| compound | symmetry | case | method | electron affinity [eV] |
|---|---|---|---|---|
| Hf3SiO8 | P-43m | (1 1 1) facet, terminated by O over 3 O and Hf3Si, from the bulk band edges | HSE06 | 1.89 |
| chalcopyrite MgSiAs2 | I-42d | (001) surface, ending in half a plane of As over MgSi, from the bulk band edges | r²SCAN | 4.02 |
| Ag2Mg2SeO6 | C2/m | (0 0 1) facet, terminated by a half layer of Ag over 3 O, from the bulk band edges | HSE06 | 1.53 |
| ordered ZnTe0.125Se0.875 | F-43m | (1 0 0) facet, terminated by a half layer of Zn over 4 Se, from the bulk band edges | HSE06 | 3.65 |